Q: What does r2SCAN molecular dynamics give for the recoil ejection of F from the surface of Si(100)-(2×1) with F-saturated dimers (1 F on each dimer Si) (kick 25° from the outward normal at a random open azimuth to the F atom, which has 1 F-Si bond to the surface and is outermost, 1.18 nm² cell at 0 K, one trajectory after a recoil of 7.344 eV)?
A: The normal component of the F kinetic energy after 7.65 fs is 4.24 eV, the normal component of the F kinetic energy after 15.52 fs is 2.57 eV, the normal component of the F kinetic energy after 27.09 fs is 1.32 eV and the normal component of the F kinetic energy after 44.11 fs is 0.69 eV.